* InZnCa4 [P4/mmm]: PBEsol density of states within about 0.2 eV of the Fermi level 0.749 states/eV per atom, shear modulus (Hill average) 17.45 GPa, Young's modulus (Hill average) 43.06 GPa, elastic constant C11 51.58 GPa, elastic constant C12 10.90 GPa, elastic constant C13 21.22 GPa
* PdSb2 [Fm-3m]: optB88-vdW density of states within about 0.2 eV of the Fermi level 0.338 states/eV per atom, mean Fermi velocity 7.020 10⁵ m/s
* CuAg2Pt3 [P-3m1]: LDA density of states within about 0.2 eV of the Fermi level 0.433 states/eV per atom
* Ga2Ir2Sc [I4/mmm], in the unit cell of LaIr2Ga2: LDA density of states within about 0.2 eV of the Fermi level 0.547 states/eV per atom
* Sc3S2 [R-3m], +2.4% uniaxial strain parallel to [0001]: HSE06 density of states within about 0.2 eV of the Fermi level 0.571 states/eV per atom
* HfTa2NbC4 [Pmm2], on the lattice of HfTa2VC4: optB88-vdW density of states within about 0.2 eV of the Fermi level 0.314 states/eV per atom
* Hf3C2N [P-3m1], under +5.4% shear between [0001] and [1-100]: r2SCAN density of states within about 0.2 eV of the Fermi level 0.149 states/eV per atom, energy relative to the unstrained cell 22.87 meV/atom, shear stress 11.32 GPa
* L12 NbRu3 [Pm-3m], -0.8% biaxial strain in the (111) plane: r2SCAN density of states within about 0.2 eV of the Fermi level 1.017 states/eV per atom, mean Fermi velocity 5.210 10⁵ m/s, energy relative to the unstrained cell 3.528 meV/atom, mean in-plane stress, positive in tension -5.003 GPa
* CoB [Cmcm], under +1.12% shear between [010] and [100]: r2SCAN density of states within about 0.2 eV of the Fermi level 0.322 states/eV per atom, mean Fermi velocity 3.318 10⁵ m/s, energy relative to the unstrained cell 0.497 meV/atom, shear stress 1.881 GPa
* Pd5SnP [P4/mmm]: rMS-RPBEl density of states within about 0.2 eV of the Fermi level 0.435 states/eV per atom
* V3Zr3SiAs2 [P-62m], in the unit cell of Zr3Ti3SiAs2: HSE06 density of states within about 0.2 eV of the Fermi level 0.233 states/eV per atom, spin polarisation near the Fermi level -94.62 %, largest spin moment on one atom 2.009 μB
* AlB2-type TaB2, -3% uniaxial strain parallel to [11-20]: MS2 density of states within about 0.2 eV of the Fermi level 0.334 states/eV per atom, mean Fermi velocity 8.833 10⁵ m/s
* Cu2NiPt [I-4m2]: PBEsol density of states within about 0.2 eV of the Fermi level 1.145 states/eV per atom, shear modulus (Hill average) 69.70 GPa, Young's modulus (Hill average) 188.6 GPa, Drude plasma energy (mean over directions) 3.874 eV, Drude plasma energy (in the basal plane) 4.076 eV, Drude plasma energy (along c) 3.435 eV
* Sn2Cu2Ni [P-6m2], under +3.6% shear between [1-100] and [0001]: PBEsol density of states within about 0.2 eV of the Fermi level 0.270 states/eV per atom, energy relative to the unstrained cell 3.062 meV/atom, shear stress 1.653 GPa
* Ni4TaHfSi4 [Cmmm], pressurized to 15 GPa: r2SCAN density of states within about 0.2 eV of the Fermi level 0.501 states/eV per atom
* NiSi [Fm-3m]: PBEsol density of states within about 0.2 eV of the Fermi level 0.571 states/eV per atom, mean Fermi velocity 8.111 10⁵ m/s, energy relative to the Pnma structure 560.3 meV/atom